Calculated properties

[r²SCAN] Cu2ZnSiSe4 (Pmn21): V/N = 21.1 Å^3/atom
[LDA] Ba2CuAgC (P4/mmm): V/N = 24.1 Å^3/atom
[PBEsol] Pb2MgSnTe4 (R3m): V/N = 31.0 Å^3/atom
[HSE06] ordered BeTe0.75Se0.25 (Amm2), (010) plane strained biaxially by +3%: V/N = 22.8 Å^3/atom